First-principles data

[DFT-PBEsol] CSe₂ in Cmce, No. 64, at a pressure of 2 GPa (remark: doubtful: it includes the strain energy of another functional's geometry): enthalpy difference with respect to the P42/mnm structure = -33.74 meV/atom